With HSE06, we obtain for In₇V₈WO₃₂ in C2/m a calculated bandgap of 0.92 eV.
With HSE06, we obtain for P4S5 in P21 a calculated bandgap of 3.18 eV.
Calculations on Hg₈Cd₇PtTe₈Se₈ in P1 with r2SCAN+rVV10 yield a calculated bandgap of 0.21 eV.
Calculations on ZrNbO₄F in Cc with HSEsol yield a calculated bandgap of 4.66 eV.